First-principles data

With r2SCAN+rVV10, we obtain for PuMnBa3S6 (space group #167) a barycentre of the filled part of the Pu 5f band referenced to the Fermi energy of -1.88 eV, a 3p-projected electron count per S site in the occupied bands of 5.1 and a barycentre of the filled part of the S 3p band referenced to the Fermi energy of -2.68 eV.
Calculations on Ga2CuSc (space group #62) with DFT-r2SCAN yield a bare intraband plasma frequency ħω_p of 2.59 eV, a minimum Drude plasma frequency over polarization directions of 2.33 eV, a lowest bulk plasmon energy of 14.80 eV, a fraction of incident sunlight absorbed by an opaque specimen of 43 %, a T_lum (film thickness 10 nm) of 14 % and a spectral width of the hyperbolic regime of 0.00 eV.